DFT results

According to DFT-PBE, L12 Pt3Ti (space group #221) has a modulus of elasticity in shear of 111 GPa and a Young's modulus of elasticity of 288 GPa.
According to r2SCAN+rVV10, BaFe4S5 (space group #74) has a modulus of elasticity in shear of 14 GPa and a Young's modulus of elasticity of 37 GPa.